rhombohedral Sr3MgTiO6 (R-3c, no. 167) (treated as non-magnetic) was studied in DFT (r2SCAN), where its enthalpy of formation equals -3.16 eV per atom.
Within DFT (r2SCAN), tetragonal MoBe12(110) surface (I4/mmm, no. 139) is found to have a surface energy of 2.50 J/m².